When MnFe3PtNi3 (space group P4mm) is calculated with DFT-PBEsol, the incompressibility is 198 GPa. When hexagonal IrRhZn4Si2 (space group P-6m2) is calculated with PET-MAD-S 1.6 (machine-learned potential), the incompressibility is 143 GPa. We ran MACE-MPA-0 (machine-learned potential) on trigonal In3GaP2Sb2 (space group P3m1) and found that its incompressibility is 53 GPa. We ran PET-OMat-S (machine-learned potential) on monoclinic Hf8Ni6CuAu (space group Cm) and found that its incompressibility is 145 GPa.